Calculated properties

[PBEsol] α-cristobalite SiO₂(101) with a single-silanol density of 4.9 nm⁻², band of the O-H stretch of OH bonded to Hf and Si (one mode per cell) at the reacting site before the step Hf-O-H* + ZnEt2 → Hf-O-ZnEt* + C2H6 (earlier: HfCl4 binds at O-H and loses Cl as HCl, then H2O replaces the grafted group's Cl with OH, releasing HCl (three times)), 1.6 nm² supercell (remark: not checked against measurements; rough, from few k-points): infrared intensity (per cell, summed over both in-plane directions) = 170 km/mol
[PBEsol] bare Ru(0001), band of the umbrella of CH3 bonded to N (mixed with the antisymmetric deformation of CH3 bonded to Si; 2 modes per cell) at the reacting site after the step SiMe3* → SiMe2* + Me* (earlier: SiMe3(NMe2) dissociates at its bond to NMe2), 1.0 nm² cell (remark: not checked against measurements; the product may have lower forms): infrared intensity (per cell, field normal to the surface) = 2.5 km/mol
[PBEsol] β-Si3N4(0001) with 6.0 NH2 and 6.0 NH per nm², band of the antisymmetric N-H stretch of NH2 bonded to Si (one mode per cell) at the reacting site before the step N-HfCl3* + N2H4 → N-HfCl2(NHNH2)* + HCl (earlier: HfCl4 binds at N-H and loses Cl as HCl), 1.5 nm² cell (remark: not checked against measurements): infrared intensity (per cell, field normal to the surface) = 2.6 km/mol
[rev-vdW-DF2] pristine Ir(111), band of the antisymmetric C-H stretch of CH3 bonded to Al (2 modes per cell) at the reacting site before the step Cl* + AlMe2* → AlMe2Cl (earlier: AlMe2Cl monomer dissociates at its bond to Cl), 1.0 nm² supercell (remark: not checked against measurements): infrared intensity (per cell, field normal to the surface) = 0.3 km/mol